* AlAs, B_Al, neutral: PBEsol (partly with r2SCAN force constants) + T-matrix and Boltzmann transport (remark: the same calculation in r2SCAN missed its lab check) κL at 300 K with 1 × 10¹⁷ defects/cm³ 70.5 W m⁻¹ K⁻¹, kL (300 K, defect conc. 1e18 cm⁻³) 69.9 W m⁻¹ K⁻¹, lattice heat conductivity for 1 × 10¹⁹ defects per cubic centimeter at 300 K 65.0 W m⁻¹ K⁻¹, lattice contribution to the thermal conductivity at 300 K with 1 × 10²⁰ defects per cm³ 44.8 W m⁻¹ K⁻¹, lattice thermal conductivity at 300 K for a defect concentration of 1 × 10²¹ cm⁻³ 20.3 W m⁻¹ K⁻¹
* gas-phase reaction AlCl2(OMe) → AlCl(OMe) + Cl: a collision-limit estimate on r2SCAN-D4//PBE0-D3(BJ) (remark: not checked against measurements) upper limit of log10 k∞ (k∞ in s⁻¹) at 200 °C -36.1, upper limit of log10 k∞ (k∞ in s⁻¹) at 300 °C -26.9, upper limit of log10 k∞ (k∞ in s⁻¹) at 400 °C -20.4
* freestanding polar orthorhombic (Pmn2_1) HfO₂ (011) slab with 2 cation layers, indexed on a 3.4 × 5.1 × 3.8 Å cell, bare, faces named by its polarization as cut: r2SCAN+rVV10 (remark: not checked against measurements; the film left that phase as it relaxed, and what it became depends on the search) surface excess energy per unit area relative to the parent crystal, averaged over both sides 1.347 J m-2, total energy relative to the bulk m-phase (P21/c) 1022.6 meV per cation, vacuum-level shift on going from the negatively to the positively polarised face 0.00 eV
* Cu in place of one Nb atom in the top plane of the Nb(110) surface: r2SCAN+rVV10 on rescaled rev-vdW-DF2 geometries (remark: the same calculation in rev-vdW-DF2 missed its lab check on pure metals) Cu-for-Nb substitution energy vs. solid copper and niobium 0.07 eV, solute segregation energy (zero at the corresponding site 4.6 Å deep, negative where this site is more stable) -0.34 eV
* gaseous C3F5 (SMILES F[C]1C(F)(F)C1(F)F): ωB97M-V//ωB97X-D3(BJ) (remark: not checked against measurements) adiabatic ionization energy (AIE) including structural rearrangement of the cation 6.52 eV
* an isolated pair of neutral Li and Pb atoms, lowest electronic state found, relative to the separate atoms: scalar-relativistic PBE0 (remark: not checked against measurements) interaction energy at a separation of 0.4 Å 796.8 eV, interaction energy at a separation of 0.45 Å 577.8 eV, interaction energy at a separation of 0.5 Å 429.6 eV, interaction energy at a separation of 0.6 Å 253.1 eV
* bare Cu(111) slab, reaction RuCp2 → C10H9Ru* + H* (by C-H scission; RuCp2 = bis(cyclopentadienyl)ruthenium) at a full inhibitor layer of pyridine (bound by pyridine → C5H4N* + ½ H2; 4.7 per nm²), 1.48 nm² cell, gas at 10 Pa: transition-state theory on optB88-vdW//r2SCAN+rVV10 (remark: not checked against measurements; from a constrained structure, not a true saddle; the final products' energy is unknown; the inhibitors move aside, over an unknown barrier; with estimated vibrations) lg(r_net / s⁻¹) per site, competing pathways excluded, T = 150 °C -46.6, lg(r_net / s⁻¹) per site, competing pathways excluded, T = 250 °C -37.6, lg(r_net / s⁻¹) per site, competing pathways excluded, T = 350 °C -31.5
* the aqueous cleavage of the Si-H bond of Si(GeH3)2(SiH3)-H (a cluster model of SiGe) by HF2⁻, 3 further explicit waters, etchant at 1 mol/L, associative path: r2SCAN-D4/SMD//B3LYP-D4 (remark: this method missed its lab check; the change with temperature is unreliable) decadic logarithm of the Eyring–Polanyi rate per bond in s⁻¹ at 80 °C with etchant at 1 mol dm⁻³ -0.1
* FeB-type NiY, r2SCAN structure, axes b < c < a: r2SCAN + spin-orbit coupling ρλ along the a axis at constant λ 14.0 ×10⁻¹⁶ Ω m², resistivity–mean free path product for transport along b, constant-λ approximation 11.9 ×10⁻¹⁶ Ω m², c-axis ρ₀λ figure of merit in the constant-mean-free-path approximation 26.0 ×10⁻¹⁶ Ω m², ratio λ/⟨σ⟩ of mean free path to direction-averaged conductivity (constant λ) 15.5 ×10⁻¹⁶ Ω m²
* cell of 16 MgO formula units in the NaCl structure with 4 Be substituting for Mg, one quasi-random cell, (111) film at -2% biaxial strain, space group P1, pseudocubic axes a ≤ b ≤ c: DFT (PBEsol) (remark: the same calculation in PBEsol on the r2SCAN+rVV10 structure missed its lab check; for one orientation of the dopants) optical dielectric constant along the a axis 3.19, high-frequency relative permittivity ε∞ in the b direction 3.18, clamped-ion dielectric constant in the c direction 3.19
* gaseous SeI3⁻, singlet, anion of: selenium triiodide: ωB97X-D3(BJ) harmonic frequency ω_1 (of 6 modes, lowest first) 51 cm^-1, harmonic frequency ω_2 (of 6 modes, lowest first) 68 cm^-1, harmonic frequency ω_3 (of 6 modes, lowest first) 81 cm^-1, harmonic frequency ω_4 (of 6 modes, lowest first) 126 cm^-1, harmonic frequency ω_5 (of 6 modes, lowest first) 139 cm^-1, harmonic frequency ω_6 (of 6 modes, lowest first) 275 cm^-1
* (437̄1) twin boundary of HCP Ru: DFT (r2SCAN) (remark: this method missed its lab check) grain boundary energy 1.823 J m-2, ΔV/A 0.23 Å